Calculated properties

zirconium copper germanide (Zr3Cu4Ge4) (space group Immm)
functional: DFT-r2SCAN
atomic volume: 16 A^3/atom